With PBEsol, we obtain for Rb$_2$TeO$_4$ in I4/mmm (remark: without LO-TO splitting) a top optical phonon of 698 cm-1.
Calculations on SrPtP2 in P2/m with PET-OMAD-S (machine-learned potential) (remark: without LO-TO splitting) yield a top optical phonon of 409 cm-1.
Calculations on Cd2Zn3SSe4 in R3m (-4.5% biaxial strain in the (11-20) plane, other dimensions held) with Stillinger-Weber (force field) (remark: without LO-TO splitting) yield a top optical phonon of 457 cm-1.
Calculations on Mo$_3$S$_3$Se$_2$Te in P3m1 (+0.8% uniaxial strain parallel to [1$\bar{1}$00]) with r²SCAN+D3(BJ) (remark: without LO-TO splitting) yield a top optical phonon of 452 cm-1.
With HSE06, we obtain for Ti$_2$GeC MAX phase (remark: without LO-TO splitting) a top optical phonon of 653 cm-1.
Calculations on Ga2AlN3 in I-4m2 (at 7.5 GPa) with r²SCAN (remark: without LO-TO splitting) yield a top optical phonon of 785 cm-1.
With GFN1-xTB (tight binding), we obtain for TiPd$_7$ in Fm$\bar{3}$m (biaxial ε$_∥$ = +3%, (001) plane) (remark: without LO-TO splitting) a top optical phonon of 205 cm-1.
With PBEsol, we obtain for HfNbGe$_2$ in R$\bar{3}$m (remark: without LO-TO splitting) a top optical phonon of 268 cm-1.
With PBEsol, we obtain for Fe$_3$PdC in Pm$\bar{3}$m (remark: without LO-TO splitting) a top optical phonon of 640 cm-1.
With PBEsol, we obtain for Al3Ni2 in Immm (-1% biaxial strain in the (100) plane) (remark: without LO-TO splitting) a top optical phonon of 382 cm-1.
Calculations on CdMg3TeSSe2 in Amm2 with SevenNet-0 (machine-learned potential) (remark: without LO-TO splitting) yield a top optical phonon of 290 cm-1.
Calculations on Au2SnSb2 in R-3m with PET-OMat-S (machine-learned potential) (remark: without LO-TO splitting) yield a top optical phonon of 109 cm-1.
With PBEsol, we obtain for Co4Ga3Ge in P4/mmm (remark: without LO-TO splitting) a top optical phonon of 246 cm-1.
With PET-OMat-S (machine-learned potential), we obtain for NiPt$_2$ in I4/mmm (remark: without LO-TO splitting) a top optical phonon of 238 cm-1.
With PBEsol, we obtain for LaYCd2 in Fm-3m (remark: without LO-TO splitting) a top optical phonon of 127 cm-1.
Calculations on Ga$_3$Al$_3$TeSe$_2$S$_3$ in P31m with rVV10 (remark: without LO-TO splitting) yield a top optical phonon of 398 cm-1.